First-principles data

[HSE06] ordered GaAs₀.₂₅Sb₀.₇₅ (Cm, No. 8): theoretical widest band gap in the vicinity of the Fermi level = 0.693 eV, theoretical energy separation between the highest filled and lowest empty states = 0.693 eV; vs measured: GaAs0.25Sb0.75 (alloy, F-43m): band gap 0.68 eV (polycrystal, 300 K, optical)
[r2SCAN+D3(BJ)] KNbO₃ (Pm, No. 6), As substituting for Nb, site fraction 1/6: theoretical widest band gap in the vicinity of the Fermi level = 2.347 eV, theoretical energy separation between the highest filled and lowest empty states = 2.347 eV
[HSE06] 2H-YCuO₂ (P6₃/mmc, No. 194), Li substituting for Cu, site fraction 1/8: theoretical widest band gap in the vicinity of the Fermi level = 3.917 eV, theoretical energy separation between the highest filled and lowest empty states = 3.917 eV; vs measured: undoped YCuO2 (phase not stated): optical gap 3.5 eV
[optPBE-vdW] Mg₂GeO₄ (Fd3̄m, No. 227): theoretical widest band gap in the vicinity of the Fermi level = 3.119 eV, theoretical energy separation between the highest filled and lowest empty states = 3.119 eV; vs measured: Mg2GeO4 (spinel, Fd-3m): optical gap 5.1 eV (film, spectroscopic ellipsometry)
[PBEsol] MgLa₂GeO₆ (R3̄, No. 148), Eu substituting for La, site fraction 1/6: theoretical widest band gap in the vicinity of the Fermi level = 3.724 eV, theoretical energy separation between the highest filled and lowest empty states = 0.000 eV
[optB88-vdW] LiCd2GaSe4 (I-4): theoretical widest band gap in the vicinity of the Fermi level = 1.214 eV, theoretical energy separation between the highest filled and lowest empty states = 1.214 eV
[rVV10] As₂SSe₂ (P1̄, No. 2), neutral S-on-As antisite (next to 3 Se), supercell size: 50 atoms: theoretical widest band gap in the vicinity of the Fermi level = 0.268 eV, theoretical energy separation between the highest filled and lowest empty states = 0.000 eV; vs measured: undoped As2SSe2 (amorphous): optical gap 1.94 eV
[HSE06] ordered Mg₀.₆₂₅Zn₀.₃₇₅O (P2/m, No. 10), neutral missing O atom (site 4 of 4), supercell size: 32 atoms: theoretical widest band gap in the vicinity of the Fermi level = 2.626 eV, theoretical energy separation between the highest filled and lowest empty states = 2.626 eV